Calculated properties

PBEsol gives Sn-alloyed polar Pca2₁ ZrO2 with Sn on 12.5% of cation sites (relaxed lattice parameters and positions (zero stress), one Zr28Sn4O64 SQS, no configurational averaging) (remark: not checked against measurements) a BH of 170 GPa and a shear modulus G (VRH) of 96 GPa.

LDA on r²SCAN+rVV10 geometries gives a substrate-free HfO2 film with a thickness of 8 cation layers, cut parallel to the (101) plane of the polar Pca21 crystal (top and bottom surfaces each losing 1 O per 36 Å² cell and gaining 2 F per O lost, polar direction c) (remark: not checked against measurements; includes the effect of the field from its faces' net charge; it may have no barrier to the lower form; only metastable) a slab excess energy over the bulk crystal and isolated HF and H2O at 0 K, divided by the combined area of both faces of 0.751 J/m², an energy above the monoclinic bulk (space group P21/c), with HF and H2O referenced to the free molecules at 0 K of 262.0 meV per cation and a total-energy change per oxygen atom of the bare film replaced by 2 F, with uptake of HF and release of H2O (exothermic if negative) of -3.304 eV.